{"formula": "TaCrAlC", "sg": "P-3m1", "xc": "PET-OMat-S (machine-learned potential)", "second-order elastic constant C44 [GPa]": 129.7, "Poisson's ratio (Hill)": 0.230}
{"formula": "MgCd2SeTe2", "sg": "P3m1", "case": "(11-20) surface, 6.8 Å film", "xc": "DFT-LDA", "remark": "doubtful: it includes the strain energy of another functional's geometry", "surface energy σ [J m-2]": 0.40}
{"formula": "O5 Ta1 V1", "sg": "No. 11", "xc": "GGA-PBEsol", "formation energy from the elements [eV atom⁻¹]": -2.61}
{"formula": "alumotantite (AlTaO4)", "case": "(010) surface, t_film = 16.9 Å", "xc": "r²SCAN", "valence band maximum below the vacuum level [eV]": 7.35}
{"formula": "Al1 As1 Ga2 P2", "sg": "No. 156", "case": "Ga(i)× center, 24-atom supercell", "xc": "GGA-PBEsol", "maximum host-atom displacement [angstrom]": 0.184}
{"formula": "ordered Si0.5Ge0.3Sn0.2", "sg": "No. 160", "xc": "GGA-PBE", "formation energy from the elements [eV atom⁻¹]": 0.11}
{"formula": "AlCu", "sg": "R-3m", "case": "(11-20) surface, 9.6 Å film", "xc": "GGA-PBE", "remark": "doubtful: it includes the strain energy of another functional's geometry", "surface energy σ [J m-2]": 1.11}
{"formula": "Al2 Ga1 P3", "sg": "No. 44", "xc": "GGA-PBEsol", "length of lattice vector a [angstrom]": 3.861, "b [angstrom]": 11.59, "c lattice constant [angstrom]": 5.459}
{"formula": "Sb2 Se2 Te1", "case": "freestanding sheet", "xc": "GGA-PBEsol", "calculated band gap [eV]": 0.70}
{"formula": "ScGaAl2N4", "sg": "Pm", "case": "Cd substituting for Ga, 1 in 4", "xc": "r²SCAN", "length of lattice vector a [angstrom]": 5.241, "b [angstrom]": 3.238, "c lattice constant [angstrom]": 5.600, "average distance from the dopant site to its 4 nearest neighbors [angstrom]": 2.180, "relative change in volume per atom [%]": 2.393}
{"formula": "ordered Cd0.25Zn0.75S0.5Se0.5", "sg": "No. 156", "xc": "GGA-PBEsol", "calculated widest DOS gap near the Fermi level EF [eV]": 0.738, "calculated gap between the highest occupied and lowest unoccupied levels [eV]": 0.738}
{"formula": "CuCo2S4", "sg": "I41/amd", "case": "neutral Co-on-Cu antisite, 28-atom cell, from the pure elements", "xc": "GGA-PBE", "E_form [eV]": -0.12}
{"formula": "Al1 As3 Ga2", "sg": "No. 44", "case": "(100) surface, t_film = 4.0 Å", "xc": "r²SCAN+D3(BJ)-ATM", "valence band maximum below the vacuum level [eV]": 5.60}
{"formula": "AuBe5-type ZrNi5", "xc": "GGA-PBE", "remark": "doubtful", "density of electronic states g(E) within roughly 0.4 eV on either side of the Fermi level [states/eV per atom]": 1.154, "degree of spin polarisation around EF [%]": -17.78}
{"formula": "AuReO4", "sg": "I41/a", "xc": "MACE-MPA-0 (machine-learned potential)", "volume [Å³/atom]": 15.4}
{"formula": "ordered Sr0.5Ca0.5S0.5Te0.5", "sg": "No. 160", "case": "(11-20) surface, t_film = 4.4 Å", "xc": "GGA-PBE", "calculated minimum direct band gap [eV]": 2.437}